polar orthorhombic ZrO2 (space group Pca2_1) with 3.12% of the cations replaced by Ge and 3.12% by Ti, stress-free, one quasi-random Zr30GeTiO64 cell
functional: r²SCAN+rVV10
remark: not checked against measurements
Hill bulk modulus, B_H: 183 GPa
Hill-averaged shear modulus: 98 GPa

polar orthorhombic (Pca21) HfO2 with Gd on 12.5% of the cation sites, Ge on 6.25% of the cation sites and compensating vacancies on 3.12% of the O sites, stress-free, one quasi-random Hf26Gd4Ge2O62 cell
functional: r²SCAN+rVV10
remark: not checked against measurements
Hill bulk modulus, B_H: 201 GPa
Hill-averaged shear modulus: 87 GPa

polar orthorhombic (Pca21) HfO2 with Pr on 12.5% of the cation sites and compensating vacancies on 3.12% of the O sites, stress-free, one quasi-random Hf28Pr4O62 cell
functional: DFT (LDA)
remark: not checked against measurements; the polar phase is strongly distorted
Hill bulk modulus, B_H: 219 GPa
Hill-averaged shear modulus: 95 GPa

tetragonal (P42/nmc) ZrO2 with Ge on 12.5% of the cation sites, with the dopants filling adjacent cation planes in turn, normal to the polar phase's c axis, stress-free, Zr28Ge4O64 cell
functional: r²SCAN+rVV10
remark: not checked against measurements
Hill bulk modulus, B_H: 178 GPa
Hill-averaged shear modulus: 69 GPa